Calculated properties

Crystal & Symmetry & System & Functional & Result \\
\hline
Al$_2$Co$_4$CrMn & P4/mmm & - & SevenNet-l3i5 (machine-learned potential) & shear modulus (VRH average) 48.48 GPa; Young's modulus E in the Hill approximation 135.3 GPa; elastic stiffness coefficient c$_{11}$ 325.7 GPa; elastic stiffness coefficient c$_{12}$ 109.2 GPa; elastic stiffness coefficient c$_{13}$ 209.2 GPa; elastic stiffness coefficient c$_{33}$ 228.0 GPa \\
IO$_6$PbSc & P312 & using the GaPbIO$_6$ cell parameters & DFT (r2SCAN) & elastic stiffness coefficient c$_{33}$ 133.2 GPa; elastic stiffness coefficient c$_{44}$ 44.60 GPa; Poisson's ratio (Hill) 0.365; longitudinal sound speed in the polycrystalline material 5.283 km s⁻¹; polycrystalline shear wave velocity 2.434 km s⁻¹; Debye temperature (elastic) 339.5 K \\